Nb₁₀CrRe (I4/mmm)
functional: DFT (PBEsol)
remark: without LO-TO splitting
ω_max(Γ): 250 cm^-1